Computed values

DFT-PBEsol run on monoclinic (P21/c) ZrO2 with Se on 1.56% of the anion sites, stress-free, Zr32O63Se cell (remark: not checked against measurements) finished: shortest pseudocubic lattice parameter = 5.136 Å, middle pseudocubic lattice parameter = 5.253 Å, longest pseudocubic axis = 5.265 Å
DFT-r2SCAN run on O vacancy with added H and F near the interface of amorphous Al2O3 on bixbyite In2O3(001), 0.0 Å into the bixbyite In2O3 from interface 1 (remark: one site in one model; this method missed its lab check) finished: d(O-H), q = +2 = 0.968 Å, harmonic ν(O-H) at charge state +2 = 3676 cm⁻¹, anharmonic O–H stretch-mode frequency at charge state +2 = 3482 cm⁻¹, O-D stretch frequency in the harmonic approximation, charge state +2 = 2676 cm⁻¹, ν_anh(O-D), charge +2 = 2573 cm⁻¹
DFT-r2SCAN run on Cu (Fm-3m), Hf_Cu at the (111) extrinsic stacking fault (remark: this method missed its lab check) finished: Δγ per 1% of sites (dilute random solution estimate) = -3.6 mJ/m²
transition-state theory on r2SCAN+rVV10 run on SiO₂ (amorphous), reaction Si-O + H2S → Si-SH + H-O of one molecule with one Si-O bond, at one 1.62 Å bond picked as typical, with the attacked Si bonded to 4 O, and the leaving O to 2 Si at an angle of 142° to the bond (remark: not checked against measurements; a learned potential made the glass; no tunnelling or back reaction) finished: decadic logarithm of the kinetic prefactor in s⁻¹ with the zero-point vibrational term at 25 °C = 12.7, log10 of the rate constant in s⁻¹ from the pre-reaction complex at 400 °C = -5.6, decadic logarithm of the rate in s⁻¹, normalised per bond, with the dissolved molecules in equilibrium with 1 bar of gas at 400 °C = -10.6, decadic logarithm of the kinetic prefactor in s⁻¹ with the zero-point vibrational term at 400 °C = 12.1, log10 of the rate constant in s⁻¹ from the pre-reaction complex at 900 °C = 1.8, decadic logarithm of the rate in s⁻¹, normalised per bond, with the dissolved molecules in equilibrium with 1 bar of gas at 900 °C = -3.8
DFT-HSE06 run on monoclinic (P21/c) HfO2 with Si on 12.5% of the cation sites, with the dopants filling adjacent cation planes in turn, normal to the polar phase's a axis, stress-free, Hf28Si4O64 cell (remark: not checked against measurements) finished: mean optical dielectric constant = 4.15
CCSD(T)//ωB97X-D3(BJ) run on Ba + H dissociation channel of the isolated BaH molecule (remark: not checked against measurements) finished: bond dissociation energy (BDE) at 0 K = 1.96 eV
DFT-r2SCAN run on single hydrogen atom at an oxygen vacancy site in amorphous In-Ga-Zn oxide, cation ratio In:Ga:Zn = 1:4:1, charge 0, with H bonded to Ga at 1.67 Å, Ga at 2.16 Å, and 2.35 Å from the nearest O (remark: a learned potential made the glass) finished: net atomic charge of H from Bader analysis = -0.28 e
PBE0-D3(BJ)//ωB97X-D3(BJ) run on gas-phase dissociative electron attachment e⁻ + MoCp2(NH2) → MoCp(NH2)⁻ + Cp (remark: not checked against measurements) finished: thermodynamic threshold (T = 0 K) = 3.13 eV
r2SCAN on HSE06 geometries run on β-N₄Si₃ (P6₃/m), defect pair of a C-for-Si substitution and a Si vacancy, charge 0, spin 1, about C1 symmetry, nucleus: C with 3 N at 1.28 to 1.43 Å, part of the defect, 3.46 Å from the atom with the most spin (remark: the ground state is unsure) finished: Voronoi spin population of the atom = -0.001 electrons
DFT-r2SCAN run on L12 Pd₃Ti (Pm-3m), r2SCAN structure finished: vF (Fermi-surface average) = 4.56 ×10⁵ m/s
DFT-r2SCAN run on oxygen interstitial (O_i) in amorphous InGaZnO₄, at a site where it rests at charge 0 as a peroxide ion, with O bonded to Ga at 1.99 Å, Zn at 2.06 Å, In at 2.30 Å, and O bonded to Zn at 1.99 Å, Zn at 2.20 Å, Fermi level at the conduction band minimum, against ½O2 (remark: a learned potential made the glass; not checked against measurements, and a related check on crystals missed; a single hole may be bound too weakly; one site in one model) finished: E^f (q = -1) = -0.41 eV
r2SCAN+rVV10//rev-vdW-DF2 run on COH* → CO* + H* on Mo(110) (remark: not checked against measurements) finished: energy change of the surface reaction, each species adsorbed on its own = -0.91 eV
CCSD(T)//ωB97X-D3(BJ) run on the gas-phase dissociative ionization e⁻ + GeFCl3 → GeCl3⁺ + F + 2 e⁻ (remark: not checked against measurements) finished: thermodynamic threshold (T = 0 K) = 13.65 eV
ωB97X-D3(BJ) run on gaseous MoO2⁺, doublet, cation of: molybdenum dioxide finished: q_Hirshfeld(Mo) = 1.36 e, Hirshfeld partial charge on each oxygen atom = -0.18 e, Hirshfeld spin population ρ_spin(Mo) = 0.91, integrated spin density on each O atom (Hirshfeld partitioning) = 0.05
transition-state theory on r2SCAN+rVV10 run on bare C54-TiSi₂(001) slab, reaction [C2H3O2]* + Ru(tmm)(CO)3 → [C2H3O2]Ru(tmm)(CO)2* + CO (Ru(tmm)(CO)3 = tricarbonyl(trimethylenemethane)ruthenium) at a full inhibitor layer of acetic acid (bound by AcOH → C2H3O2* + H*; 3.2 per nm²), 1.57 nm² cell, gas at 10 Pa (remark: not checked against measurements; the slab has a lower form; with estimated vibrations) finished: log10 of the net rate per site in s⁻¹ at 150 °C, ignoring competing reactions = -16.4, log10 of the net rate per site in s⁻¹ at 250 °C, ignoring competing reactions = -13.7, log10 of the net rate per site in s⁻¹ at 350 °C, ignoring competing reactions = -11.8
scalar-relativistic r2SCAN run on free pair of neutral palladium and bismuth atoms, lowest electronic state found, the interaction energy over the bare nuclei's repulsion (remark: not checked against measurements; lacks spin-orbit coupling, which matters here) finished: Coulomb screening factor for atoms 1.2 Å apart = 0.00300, Coulomb screening factor for atoms 1.3 Å apart = 0.00210, Coulomb screening factor for atoms 1.4 Å apart = 0.00144, Coulomb screening factor for atoms 1.5 Å apart = 0.000976, Coulomb screening factor for atoms 1.6 Å apart = 0.000647, Coulomb screening factor for atoms 1.8 Å apart = 0.000243
DFT-r2SCAN run on CuPSr (P6₃/mmc), r2SCAN structure (remark: its Fermi surface is small, so slight doping could change this greatly; it has a gap, or nearly one, in some functional, so may be no metal) finished: vF (Fermi-surface average) = 2.96 ×10⁵ m/s
HISS run on a-In-Ga-Zn-O (In:Ga:Zn = 1:3:6) containing an Cl_i defect, at a site where it rests at charge -1 as a chloride ion, with Cl bonded to Zn at 2.37 Å, Zn at 2.38 Å, Fermi level at the conduction band minimum, against ½Cl2 (remark: a learned potential made the glass; not checked against measurements; one site in one model) finished: E^f (q = -1) = -1.81 eV
DFT-r2SCAN run on Ni substituting for Al at the Σ5 (210)[001] symmetric tilt grain boundary in NiAl with the CsCl structure, substituting on the most compressed Al site, one antisite atom per 0.73 nm² (remark: not checked against measurements) finished: impurity segregation energy with respect to a substitutional lattice site in bulk NiAl (negative if bound) = -0.12 eV
ωB97M-V/SMD//B3LYP-D4 run on formation of SiF₂(OH)(OS(O)₂(OH)) and SiH₃(OH) from H₂SO₄ and SiF₂(OH)(OSiH₃) in water, undissociated molecules at 1 mol/L in pure water, no explicit solvent (remark: checked against only a few measurements) finished: free-energy change ΔG from reactants to products at 25 °C = 39.0 kJ/mol, reaction energy (electronic, no ZPE or thermal corrections) = 38.7 kJ/mol
a collision-limit estimate on ωB97M(2)//PBE0-D3(BJ) run on gas-phase reaction TaCl4Br → TaCl3Br + Cl (remark: not checked against measurements) finished: upper bound on log10(k∞/s⁻¹) at 200 °C = -21.0, upper bound on log10(k∞/s⁻¹) at 300 °C = -14.3, upper bound on log10(k∞/s⁻¹) at 400 °C = -9.6
HSE06 on r2SCAN geometries run on amorphous In-Ga-Zn oxide (In:Ga:Zn = 4:2:3), In atom (bonded to 6 O; 2.51 Å from the defect) at interstitial H (charge -1; as a hydroxyl; nearest metals In at 2.3 Å, In at 2.5 Å, Zn at 2.5 Å, In at 2.6 Å and In at 2.8 Å) (remark: such values missed their lab check, which had only other elements; a learned potential made the glass; metals trap two of the electrons, and in HSE06 such forms are almost never as stable as charge +1; the sign means little, as η is near 1) finished: ¹¹⁵In quadrupole coupling C_Q (eQV_zz/h) = 295 MHz
DD-PBE0 on r2SCAN+rVV10 geometries run on perovskite SrTiO₃:Ba (3 Ba_Sr per 4 f.u.), lowest arrangement found, (001) film clamped to the lattice of SrMoO3, space group Pm (remark: not checked against measurements; for one orientation of the dopants) finished: theoretical E_gap = 3.60 eV
RPBE//r2SCAN+rVV10 run on clean vicinal Si(001)-2×1 with rebonded SB steps, reaction GeCl2(g) → GeCl2* (addition to dangling bonds; the Ge atom bridges the two sites) at the two atoms of the upper terrace's last dimer (bare Si and bare Si), 4.73 nm² cell (remark: r2SCAN+rVV10 missed its lab check on barriers; a lower path may exist; a structure isn't fully relaxed; other bonds change too; the steps were kept buckled, though a level form with spins is lower in some methods) finished: reaction barrier referenced to the starting point of the path = 0.64 eV